Calculated properties

Compound & Symmetry & System & Method & Remark & Result \\
\hline
rhombohedral TiNbC & R3m & Ti$_\text{i}^{×}$, 24-atom simulation cell, with respect to the elemental phases & revTPSS & doubtful: it includes the strain energy of another functional's geometry & energy of formation 4.58 eV \\
HfTi2Se & Cmcm & (110) surface, 9.9 Å film & r2SCAN+SOC & - & mean density of states in a window of roughly ±0.2 eV centred on E$_{F}$ 0.701 states/eV per atom \\
tetragonal Hf$_{4}$VN$_{4}$(110) slab & I4/m & film thickness 14.6 Å & DFT-PBEsol & - & mean density of states in a window of roughly ±0.2 eV centred on E$_{F}$ 0.459 states/eV per atom \\
Cd4Zn2S3Te3 & P1 & Ag substituting for Cd (site 3 of 4), 1 in 8 & DFT-r2SCAN & - & substitution energy E$_{sub}$ 1.59 eV \\